Compound; Case; Method; Remark; Result
I-covered Ge(100) at 3.1 I atoms/nm², starting from the clean p(2×2) buckled-dimer surface; reaction I(g) → I(surface), periodic surface cell, 1.28 nm² in area; r2SCAN+rVV10; this method missed its lab check on metals; average ΔE of reaction over the coverage range from zero to the present coverage -2.73 eV
TiO2 (anatase) (001) surface, clean before treatment, with O loss of 5.5 atoms/nm² compensated by 2 Br per lost O; reaction O(surface) + 2 HBr(g) → 2 Br(surface) + H2O(g), periodic surface cell, 1.28 nm² in area; RPBE//r2SCAN+rVV10; "not checked against measurements; a rebuilt layer, which a real surface needn't reach; the starting surface has a lower form"; "average ΔE of reaction over the coverage range from zero to the present coverage -0.88 eV; mean reaction energy between 3.1 nm⁻² and this coverage -0.47 eV"
CoSi2(111) (Si/Co/Si trilayer termination) + 8.2 N/nm² (adsorbed on the bare surface); reaction N(g) → N(surface), periodic surface cell, 1.10 nm² in area; RPBE//r2SCAN+rVV10; "not checked against measurements; a rebuilt layer, which a real surface needn't reach"; average ΔE of reaction over the coverage range from zero to the present coverage -5.55 eV
rearranged form of bare C54-TiSi2(001), after adsorbing 15.3 O per nm²; reaction H2O(g) → O(surface) + H2(g), 1.57 nm² cell; r2SCAN+rVV10; "not checked against measurements; a rebuilt layer, which a real surface needn't reach"; average ΔE of reaction over the coverage range from zero to the present coverage -1.83 eV
hydroxylated (111) face of MgO with fluorine in place of 13.1 of the original 13.1 bridge-bonded OH groups per square nanometer; reaction OH(surface) + HF(g) → F(surface) + H2O(g), periodic surface cell, 0.92 nm² in area; RPA@PBEsol//r2SCAN+rVV10; not checked against measurements; average ΔE of reaction over the coverage range from zero to the present coverage -0.68 eV
bare Mo(211) following nitrogen adsorption, 16.5 × 10¹⁴ cm⁻² N added; reaction 1/2 N2(g) → N(surface), periodic surface cell, 0.97 nm² in area; RPBE//r2SCAN+rVV10; "r2SCAN+rVV10 missed its lab check; a rebuilt layer, which a real surface needn't reach; its electronic state is in doubt; r2SCAN+rVV10's magnetism here may be an artefact"; "average ΔE of reaction over the coverage range from zero to the present coverage -0.78 eV; mean reaction energy between 12.4 nm⁻² and this coverage -0.05 eV"
I adsorbed on clean Si(111)-2×2 (adatom and rest-atom structure), 5.2 atoms/nm²; reaction I(g) → I(surface), periodic surface cell, 1.53 nm² in area; HSE06//r2SCAN+rVV10; "r2SCAN+rVV10 missed its lab check on metals; a rebuilt layer, which a real surface needn't reach"; average ΔE of reaction over the coverage range from zero to the present coverage -2.80 eV
bare Pd(111) following chlorine adsorption, 15.3 × 10¹⁴ cm⁻² Cl added; reaction HCl(g) → Cl(surface) + 1/2 H2(g), periodic surface cell, 0.79 nm² in area; RPBE//r2SCAN+rVV10; "r2SCAN+rVV10 missed its lab check; a rebuilt layer, which a real surface needn't reach; its electronic state is in doubt; r2SCAN+rVV10's magnetism here may be an artefact"; average ΔE of reaction over the coverage range from zero to the present coverage 0.25 eV
initially bare α-quartz SiO2(0001), closed by siloxane bridges, after replacing 1.4 O per nm² by S; reaction O(surface) + 1/2 S2(g) → S(surface) + 1/2 O2(g), periodic surface cell, 1.44 nm² in area; r2SCAN+rVV10; not checked against measurements; average ΔE of reaction over the coverage range from zero to the present coverage 3.32 eV
initially bare Rh(111), after adsorbing 4.0 Br per nm²; reaction 1/2 Br2(g) → Br(surface), 0.75 nm² cell; rev-vdW-DF2//r2SCAN+rVV10; "r2SCAN+rVV10 missed its lab check; r2SCAN+rVV10's magnetism here may be an artefact"; "average ΔE of reaction over the coverage range from zero to the present coverage -2.11 eV; mean reaction energy between 1.3 nm⁻² and this coverage -2.09 eV"
hydroxylated rutile SnO2(110) bearing 4.7 terminal and 4.7 bridging OH nm⁻², in which Br has replaced 9.3 OH nm⁻²; reaction OH(surface) + 1/2 Br2(g) → Br(surface) + 1/2 O2(g) + 1/2 H2(g), periodic surface cell, 1.29 nm² in area; rev-vdW-DF2//r2SCAN+rVV10; "not checked against measurements; sensitive to the slab's thickness"; average ΔE of reaction over the coverage range from zero to the present coverage 2.08 eV
initially bare Ir(100), after adsorbing 13.6 F per nm²; reaction F(g) → F(surface), 1.18 nm² cell; r2SCAN+rVV10; this method missed its lab check; average ΔE of reaction over the coverage range from zero to the present coverage -3.58 eV
initially bare hexagonal La2O3(0001), after replacing 5.8 O per nm² by 2 Cl each; reaction O(surface) + 2 HCl(g) → 2 Cl(surface) + H2O(g), 1.20 nm² cell; HSE06//r2SCAN+rVV10; "not checked against measurements; a rebuilt layer, which a real surface needn't reach"; "average ΔE of reaction over the coverage range from zero to the present coverage -2.90 eV; mean reaction energy between 3.3 nm⁻² and this coverage -2.64 eV"
diamond(100)-(2×1), with one H on each dimer atom, after replacing 1.0 H per nm² by Br; reaction H(surface) + 1/2 Br2(g) → Br(surface) + 1/2 H2(g), 1.01 nm² cell; HSE06//r2SCAN+rVV10; r2SCAN+rVV10 missed its lab check on metals; average ΔE of reaction over the coverage range from zero to the present coverage 0.30 eV
O adsorbed on clean InP(110), coverage 24.5 nm⁻²; reaction O(g) → O(surface), periodic surface cell, 1.47 nm² in area; rev-vdW-DF2//r2SCAN+rVV10; "r2SCAN+rVV10 missed its lab check on metals; a rebuilt layer, which a real surface needn't reach"; average ΔE of reaction over the coverage range from zero to the present coverage -5.98 eV
restructured clean β-Si3N4(0001) after a surface chlorine uptake of 9.3 atoms nm⁻²; reaction HCl(g) → Cl(surface) + 1/2 H2(g), periodic surface cell, 1.50 nm² in area; r2SCAN+rVV10; "not checked against measurements; a rebuilt layer, which a real surface needn't reach; its edge-sharing tetrahedra may be unusually reactive"; average ΔE of reaction over the coverage range from zero to the present coverage -0.81 eV